Task: estimate the HSE result for the Sc-Mn-Cu compound Sc5MnCu4 (P4/mmm, No. 123).
Answer: magnetic moment 0.40 μB per atom

Task: estimate the r²SCAN result for the (0 0 1) surface of gadolinium bismuthide (GdBi) (Fm-3m, No. 225) (15.7 Å film).
Answer: magnetic moment 3.51 μB per atom